| formula | space group | case | theory | remark | result | expt. |
|---|---|---|---|---|---|---|
| PbGe | F-43m, cubic | - | rev-vdW-DF2 | - | B0 35 GPa | - |
| Zr3SiO8 | Pmm2 | - | revPBE | doubtful: it includes the strain energy of another functional's geometry | formation energy -2.87 eV per atom | - |
| ordered BaZr₀.₅Ti₀.₅O₃ | P4mm, tetragonal | -1% biaxial strain in the (001) plane | rigid-ion Morse (force field) | doubtful | E(ε) − E(0) 3.003 meV atom⁻¹; average in-plane stress (tensile positive) -3.569 GPa | - |
| NiCoTe₂ | P-3m1, trigonal | -2% uniaxial strain along [0001] | GGA-PBE | - | length of lattice vector a 3.996 Å; lattice parameter c 5.183 Å; volumetric mass density 8.637 g/cm³; ⟨dNN⟩ 2.605 Å; mean transverse normal strain 0.599 % | - |
| ZrZnY₂O₆ | P2₁/c, monoclinic | - | MACE-MPA-0+D3(BJ) (machine-learned potential) | - | Voigt–Reuss–Hill shear modulus 74.11 GPa; modulus of elasticity (Hill average) 193.2 GPa | - |
| Zr2SiGeO8 | Pmmm | - | r²SCAN | - | calculated energy gap 2.01 eV | - |
| ordered Mg₀.₅Zn₀.₅Se | R3m, rhombohedral | +1.5% uniaxial strain along [11-20] | PET-OMat-S+D3(BJ) (machine-learned potential) | - | E(ε) − E(0) 0.976 meV atom⁻¹; uniaxial stress (tension positive) 0.840 GPa | - |
| ordered K₀.₄Na₀.₆I | I4/mmm, tetragonal | - | GGA-PBEsol | - | lowest Γ-point phonon frequency excluding acoustic modes (imaginary reported as negative) 21.00 1/cm; average ε∞ 3.232; n∞ (orientational average) 1.798; Δn (ne − no) -0.005 | - |
| SnCuIn₂ | P4/mmm, tetragonal | - | GGA-PBEsol | - | calculated energy gap 0.00 eV | - |
| SnHfCd₂O₆ | I4/m, tetragonal | - | GGA-PBE | - | volumetric mass density 7.925 g/cm³; ⟨dNN⟩ 2.131 Å; length of lattice vector a 5.677 Å; lattice parameter c 8.037 Å; average distance from the Cd site to its 8 nearest neighbors 2.635 Å | - |
| Al₄Fe₂Be₅ | C2/m, monoclinic | -2.4% biaxial strain in the (001) plane | SevenNet-l3i5 (machine-learned potential) | - | E(ε) − E(0) 10.40 meV atom⁻¹; average in-plane stress (tensile positive) -6.433 GPa | - |
| ordered Ga₀.₂Al₀.₈P₀.₈As₀.₂ | R3m, rhombohedral | - | GGA-PBEsol | - | lowest Γ-point phonon frequency excluding acoustic modes (imaginary reported as negative) 55.81 1/cm; average ε∞ 8.998; n∞ (orientational average) 3.000; Δn (ne − no) -0.009 | - |
| BiCd₂ | P6₃/mmc, hexagonal | - | GGA-PBE | - | D(E) averaged from about 0.2 eV below to about 0.2 eV above EF 0.502 states/eV per atom; energy relative to the P6/mmm phase -9.41 meV atom⁻¹ | - |
| TaPbS2 | P63/mmc | - | LDA | - | Voigt–Reuss–Hill shear modulus 30.69 GPa; modulus of elasticity (Hill average) 82.48 GPa; C11 178.8 GPa; C12 56.27 GPa; C13 27.74 GPa; C33 210.7 GPa | - |
| ordered Sn₁.₅Ge₀.₅SiN₄ | Pm, monoclinic | at 4 GPa | HSE06@PBE | - | calculated energy gap 2.64 eV | - |
| NiPtCoFe | Pmmm, orthorhombic | - | GGA-PBE | - | D(E) averaged from about 0.2 eV below to about 0.2 eV above EF 0.679 states/eV per atom; DOS spin polarization near EF -41.12 %; maximum spin magnetic moment on a single atom 2.837 Bohr magnetons | - |
| NiPtSi₂ | Pmc2₁, orthorhombic | +2.4% uniaxial strain along [010] | vdW-DF-cx | - | calculated energy gap 0.00 eV | - |
| ordered In₀.₇₅Ga₀.₂₅P | Pm, monoclinic | - | LDA | - | formation energy -0.25 eV per atom | - |
| NiPt₃Te₄ | R3m, rhombohedral | -3.6% uniaxial strain along [11-20] | rev-vdW-DF2 | - | D(E) averaged from about 0.2 eV below to about 0.2 eV above EF 0.494 states/eV per atom; E(ε) − E(0) 7.180 meV atom⁻¹; uniaxial stress (tension positive) -2.652 GPa | - |
| Ge₂PBr | - | 2D form, -1% biaxial strain in its plane | GGA-PBEsol | - | electron band mass 0.33 m_e | - |
| 1T-hafnium disulfide | - | - | HSE06@PBE | - | calculated energy gap 1.73 eV | band gap 1.96 eV |
| In4Ga2P3As3 | Cm | -0.5% biaxial strain in the (001) plane | optB86b-vdW | doubtful: the gap is so narrow that the bands may be inverted | harmonic average of the effective mass of holes over crystal directions 0.059 m_e | - |
| Hg₃Sb | Pmmm, orthorhombic | at 2 GPa | SCAN | - | calculated energy gap 0.00 eV | - |
| Al₄Ba | I4/mmm, tetragonal | +4.5% biaxial strain in the (001) plane, other dimensions held | GGA-PBE | - | D(E) averaged from about 0.2 eV below to about 0.2 eV above EF 0.319 states/eV per atom; E(ε) − E(0) 31.10 meV atom⁻¹; average in-plane stress (tensile positive) 4.175 GPa | - |